crystal	space group	theory	energy offset between the first and second valence bands [eV]
K2O2	Cmce	r²SCAN	0.00
CdAt	P-3m1	r2SCAN+rVV10	0.75
Te2O5	P21	r²SCAN	0.15
Na3BP2O8	C2/c	r²SCAN	0.00
SrCa2BiN	P4/mmm	r2SCAN+rVV10	0.03
Nd2NCl3	Pbcn	r²SCAN	0.00
layered perovskite RbLaNb2O7	Imma	r²SCAN	0.01
AcBiO4	I41/a	r²SCAN	0.00
Pa2SnS6	C2/c	r2SCAN+rVV10	0.12
α-LiPrW2O8	-	r²SCAN	0.02
La2PdPtO6	C2/m	r²SCAN	0.48
HNO3	P21/c	r2SCAN+rVV10	0.00